Computed values

Within RPBE ΔSCF on r2SCAN+rVV10 geometries, a surface Rh atom (bonded to H and 9 Rh; level with the adsorbate-free surface's top heavy atom; one of 3 alike) beside the adsorbed product of the step Et* → CH2=CH2* + H* (earlier: Et is adsorbed alone) on bare Rh(111) slab (θ = 1.01 nm⁻²) (remark: the product may have lower forms) is found to have a core-level Rh 3d5/2 binding energy (from the Fermi level, calibrated to one measured line) of 306.77 eV and a core-level Rh 3d5/2 binding-energy shift (relative to the substrate's own line) of -0.45 eV.